First-principles data

InAlO3 [R3c], (11-20) surface, 10.4 Å film; GGA-PBE; calculated bandgap: 1.8 eV
CuPt-ordered GaAs0.5Sb0.5 [#160]; r2SCAN+SOC; calculated bandgap: 0.0 eV; vs expt.: GaAs0.5Sb0.5 (alloy, F-43m): band gap 0.81 eV